Simulation summary

La3Ni7Cu2 (C2/m), Co substituting for Ni (6-fold site), 1 in 21 / MACE-MPA-0 (machine-learned potential) / substitution energy E_sub 0.46 eV